DFT results

Q: What does r2SCAN give for the (10-2) surface of Ge11SiN16 (Pm) (remark: may be polar)?
A: The γ_surf is 1.72 J/m2.

Q: What does HSE06 give for GaMnSi (No. 107)?
A: The computed energy band gap is 1.89 eV.

Q: What does HSE06 give for Cu2HgSe4Si (No. 31)?
A: The net magnetization is 0.00 Bohr magnetons per atom.

Task: estimate the r2SCAN result for the Al7GaO12 (0001) surface (No. 148).
Answer: VBM depth below vacuum 6.69 eV